First-principles data

dysprosium oxide chloride (R$\bar{3}$m); r2SCAN+rVV10; cell volume per atom: 19.0 Å³/atom